Simulation summary

intermetallic Y2PtZn5 (space group Cmcm) was studied in r2SCAN, where its ħω_p (intraband, unscreened) equals 3.83 eV, its lowest of the three principal unscreened plasma energies equals 2.73 eV, its first (lowest) plasmon energy equals 13.11 eV, its plasmonic FOM (−Re ε/Im ε) at 633 nm equals 1.1, its solar energy absorption of an opaque layer equals 30 % and its luminous transmittance T_lum for a 10 nm thin film equals 34 %.

Within r2SCAN, intermetallic Y4Pd2In5 (space group P2/m) is found to have a ħω_p (intraband, unscreened) of 3.82 eV, a lowest of the three principal unscreened plasma energies of 3.00 eV, a first (lowest) plasmon energy of 12.36 eV, a plasmonic FOM (−Re ε/Im ε) at 633 nm of 0.24, a solar energy absorption of an opaque layer of 38 % and a luminous transmittance T_lum for a 10 nm thin film of 30 %.